Calculated properties

Hg$_4$AsP$_7$ (P1, triclinic) was studied in r2SCAN meta-GGA, where its mean As–neighbor distance (2 nearest neighbors) equals 2.306 Å.